First-principles data

HSE06 + SOC predicts that Zn0.25Cd0.75S0.5Se0.5/Hg0.125Mg0.875S0.3125Se0.6875 on InP(001) has a CBO (Hg<sub>0.125</sub>Mg<sub>0.875</sub>S<sub>0.3125</sub>Se<sub>0.6875</sub> − Zn<sub>0.25</sub>Cd<sub>0.75</sub>S<sub>0.5</sub>Se<sub>0.5</sub>) of 0.578 eV, a VBO (Zn<sub>0.25</sub>Cd<sub>0.75</sub>S<sub>0.5</sub>Se<sub>0.5</sub> − Hg<sub>0.125</sub>Mg<sub>0.875</sub>S<sub>0.3125</sub>Se<sub>0.6875</sub>) of 0.361 eV, a calculated energy gap of Zn<sub>0.25</sub>Cd<sub>0.75</sub>S<sub>0.5</sub>Se<sub>0.5</sub> of 1.846 eV and a calculated energy gap of Hg<sub>0.125</sub>Mg<sub>0.875</sub>S<sub>0.3125</sub>Se<sub>0.6875</sub> of 2.784 eV.

HSE06 + SOC gives the In<sub>0.625</sub>Al<sub>0.375</sub>As<sub>0.625</sub>Sb<sub>0.375</sub>/GaSb interface (substrate: GaSb(001)) a CBO (GaSb − In<sub>0.625</sub>Al<sub>0.375</sub>As<sub>0.625</sub>Sb<sub>0.375</sub>) of 0.304 eV, a VBO (In<sub>0.625</sub>Al<sub>0.375</sub>As<sub>0.625</sub>Sb<sub>0.375</sub> − GaSb) of -0.490 eV, a calculated energy gap of In<sub>0.625</sub>Al<sub>0.375</sub>As<sub>0.625</sub>Sb<sub>0.375</sub> of 0.775 eV and a calculated energy gap of GaSb of 0.589 eV.

HSE06 + SOC gives In0.25Al0.75As0.8125P0.1875/Al0.1875Ga0.8125As on GaAs(001) a CBO (Al<sub>0.1875</sub>Ga<sub>0.8125</sub>As − In<sub>0.25</sub>Al<sub>0.75</sub>As<sub>0.8125</sub>P<sub>0.1875</sub>) of -0.002 eV, a VBO (In<sub>0.25</sub>Al<sub>0.75</sub>As<sub>0.8125</sub>P<sub>0.1875</sub> − Al<sub>0.1875</sub>Ga<sub>0.8125</sub>As) of -0.319 eV, a calculated energy gap of In<sub>0.25</sub>Al<sub>0.75</sub>As<sub>0.8125</sub>P<sub>0.1875</sub> of 1.855 eV and a calculated energy gap of Al<sub>0.1875</sub>Ga<sub>0.8125</sub>As of 1.534 eV.

HSE06 + SOC predicts that the CdS<sub>0.4375</sub>Se<sub>0.3125</sub>Te<sub>0.25</sub>/Cd<sub>0.625</sub>Mg<sub>0.375</sub>Se<sub>0.9375</sub>Te<sub>0.0625</sub> interface (substrate: ZnTe(001)) has a CBO (Cd<sub>0.625</sub>Mg<sub>0.375</sub>Se<sub>0.9375</sub>Te<sub>0.0625</sub> − CdS<sub>0.4375</sub>Se<sub>0.3125</sub>Te<sub>0.25</sub>) of 0.288 eV, a VBO (CdS<sub>0.4375</sub>Se<sub>0.3125</sub>Te<sub>0.25</sub> − Cd<sub>0.625</sub>Mg<sub>0.375</sub>Se<sub>0.9375</sub>Te<sub>0.0625</sub>) of 0.331 eV, a calculated energy gap of CdS<sub>0.4375</sub>Se<sub>0.3125</sub>Te<sub>0.25</sub> of 1.351 eV and a calculated energy gap of Cd<sub>0.625</sub>Mg<sub>0.375</sub>Se<sub>0.9375</sub>Te<sub>0.0625</sub> of 1.970 eV.

a dielectric-dependent hybrid + SOC predicts that the AgTaO<sub>3</sub>/Sr<sub>0.5</sub>Ca<sub>0.5</sub>Hf<sub>0.5</sub>Ti<sub>0.5</sub>O<sub>3</sub> interface (substrate: SrTiO<sub>3</sub>(001)) (remark: this method failed a lab check: barrier for electrons) has a CBO (Sr<sub>0.5</sub>Ca<sub>0.5</sub>Hf<sub>0.5</sub>Ti<sub>0.5</sub>O<sub>3</sub> − AgTaO<sub>3</sub>) of 0.697 eV.

HSE06 + SOC gives the In<sub>0.875</sub>Ga<sub>0.125</sub>As<sub>0.125</sub>P<sub>0.875</sub>/InAs interface (substrate: InP(110)) a CBO (InAs − In<sub>0.875</sub>Ga<sub>0.125</sub>As<sub>0.125</sub>P<sub>0.875</sub>) of -0.309 eV, a VBO (In<sub>0.875</sub>Ga<sub>0.125</sub>As<sub>0.125</sub>P<sub>0.875</sub> − InAs) of -0.539 eV, a calculated energy gap of In<sub>0.875</sub>Ga<sub>0.125</sub>As<sub>0.125</sub>P<sub>0.875</sub> of 1.223 eV and a calculated energy gap of InAs of 0.375 eV.

HSE06 + SOC predicts that In0.375Ga0.625As0.625P0.375/GaAs on GaAs(001) has a CBO (GaAs − In<sub>0.375</sub>Ga<sub>0.625</sub>As<sub>0.625</sub>P<sub>0.375</sub>) of 0.114 eV, a VBO (In<sub>0.375</sub>Ga<sub>0.625</sub>As<sub>0.625</sub>P<sub>0.375</sub> − GaAs) of -0.062 eV, a calculated energy gap of In<sub>0.375</sub>Ga<sub>0.625</sub>As<sub>0.625</sub>P<sub>0.375</sub> of 1.252 eV and a calculated energy gap of GaAs of 1.304 eV.

a dielectric-dependent hybrid + SOC predicts that the Ba<sub>0.5</sub>Ca<sub>0.5</sub>SnO<sub>3</sub>/SrHfO<sub>3</sub> interface (substrate: PrScO<sub>3</sub>(001)) (remark: this method failed a lab check: barrier for electrons) has a CBO (SrHfO<sub>3</sub> − Ba<sub>0.5</sub>Ca<sub>0.5</sub>SnO<sub>3</sub>) of 2.595 eV.

a dielectric-dependent hybrid + SOC predicts that the BaSnO<sub>3</sub>/SrZr<sub>0.25</sub>Hf<sub>0.75</sub>O<sub>3</sub> interface (substrate: BaSnO<sub>3</sub>(001)) (remark: this method failed a lab check: barrier for electrons) has a CBO (SrZr<sub>0.25</sub>Hf<sub>0.75</sub>O<sub>3</sub> − BaSnO<sub>3</sub>) of 3.225 eV.

HSE06 + SOC predicts that CdS0.0625Se0.9375/Cd0.6875Mg0.3125Se on ZnTe(001) has a CBO (Cd<sub>0.6875</sub>Mg<sub>0.3125</sub>Se − CdS<sub>0.0625</sub>Se<sub>0.9375</sub>) of 0.349 eV, a VBO (CdS<sub>0.0625</sub>Se<sub>0.9375</sub> − Cd<sub>0.6875</sub>Mg<sub>0.3125</sub>Se) of 0.175 eV, a calculated energy gap of CdS<sub>0.0625</sub>Se<sub>0.9375</sub> of 1.413 eV and a calculated energy gap of Cd<sub>0.6875</sub>Mg<sub>0.3125</sub>Se of 1.937 eV.

HSE06 + SOC predicts that the AlAsP (P fraction 0.25)/AlGaAs (Al fraction 0.4375) interface (substrate: GaAs(001)) has a CBO (Al<sub>0.4375</sub>Ga<sub>0.5625</sub>As − AlAs<sub>0.75</sub>P<sub>0.25</sub>) of 0.391 eV, a VBO (AlAs<sub>0.75</sub>P<sub>0.25</sub> − Al<sub>0.4375</sub>Ga<sub>0.5625</sub>As) of -0.416 eV, a calculated energy gap of AlAs<sub>0.75</sub>P<sub>0.25</sub> of 1.941 eV and a calculated energy gap of Al<sub>0.4375</sub>Ga<sub>0.5625</sub>As of 1.916 eV.

HSE06 + SOC predicts that the AlAsP (P fraction 0.0625)/AlGaAs (Al fraction 0.5) interface (substrate: GaAs(001)) has a CBO (Al<sub>0.5</sub>Ga<sub>0.5</sub>As − AlAs<sub>0.9375</sub>P<sub>0.0625</sub>) of 0.294 eV, a VBO (AlAs<sub>0.9375</sub>P<sub>0.0625</sub> − Al<sub>0.5</sub>Ga<sub>0.5</sub>As) of -0.324 eV, a calculated energy gap of AlAs<sub>0.9375</sub>P<sub>0.0625</sub> of 1.987 eV and a calculated energy gap of Al<sub>0.5</sub>Ga<sub>0.5</sub>As of 1.956 eV.